{"formula": "α-cristobalite SiO2(101) with 4.9 single silanols per nm²", "case": "surface O atom (bonded to Si, and to Hf of the adsorbate; 0.4 Å below the adsorbate-free surface's top heavy atom) beside the adsorbed product of the step O-Hf(OiPr)3* + H2O → O-Hf(OH)(OiPr)2* + iPrOH (earlier: Hf(OiPr)4 monomer binds at O-H and loses OiPr as iPrOH), coverage 0.61 per nm²", "xc": "r²SCAN ΔSCF on r²SCAN+rVV10 geometries", "remark": "its lab check passed, but had no case like this; the product may have lower forms", "binding energy Eb of the oxygen 1s level with respect to the vacuum level of the surface without adsorbates (calibrated to one measured line) [eV]": 536.97, "oxygen 1s core-electron binding energy shift (ΔCEBE) from the same level in the substrate [eV]": -1.01, "O 1s XPS shift due to initial-state effects, measured from the substrate's own peak [eV]": -0.42, "core-hole screening contribution to the O 1s BE shift relative to the substrate signal [eV]": -0.59}